Calculated properties

| crystal | symmetry | functional | result | observed |
|---|---|---|---|---|
| Mg4PdAu5 | C2/m | r2SCAN | ⟨V_Bader⟩(Mg) 5.6 Å3; ⟨V_Bader⟩(Pd) 21.8 Å3; ⟨V_Bader⟩(Au) 25.3 Å3 | - |
| TaNb4Al | C2/m | r2SCAN | tantalum 5d density of states at the Fermi energy per eV per tantalum atom 0.56; niobium 4d density of states at the Fermi energy per eV per niobium atom 0.76; aluminum 3p density of states at the Fermi energy per eV per aluminum atom 0.31 | - |
| Sr2SiO4 | P21/m | r²SCAN shifted to the HSE06 gap | refractive index in the long-wavelength limit 1.72; high-frequency dielectric constant 2.97; index of refraction at 589 nm 1.74; optical anisotropy Δn in the long-wavelength limit 0.022; Δn(589 nm) 0.022; Abbe number 58 | Sr2SiO4 (phase not stated): refractive index = 1.756 (at 589 nm, greatest principal value) |
| K2NpPuS4 | P2/m | r²SCAN+rVV10 | 300 K effective density of valence-band states N_V 4.4e+19 per cm³; energy separation to the next valence band of the same spin 0.33 eV; energy distance to the opposite-spin VBM 2.30 eV | - |